{"compound": "NaAgTa₂O₆", "space_group": "#146", "system": "at p = 2 GPa", "method": "AM05", "directionally averaged hole effective mass (harmonic mean) [m_0]": 1.987}